1. L21 NbFe2Al, (001) in-plane biaxial strain of -1.5%: DFT (PBEsol) (remark: without LO-TO splitting) highest optical phonon frequency at Γ 364 1/cm